Crystal; Symmetry; System; Functional; Result
CoSe₂; Pbca, no. 61; (001) face; r²SCAN; work function 4.76 eV
GaCu₂S₃; Cc, no. 9; -; r²SCAN+DMFT at 600 K with a fixed double counting, paramagnetic; "paramagnet's gap by DMFT 0.0 eV; mass enhancement by DMFT 1.02; electronic heat capacity coefficient γ by DMFT, per formula unit 6.2 mJ/(mol K²); largest instantaneous local moment along one axis by DMFT 0.42 μB; paramagnet's largest lasting local moment along one axis by DMFT 0.03 μB"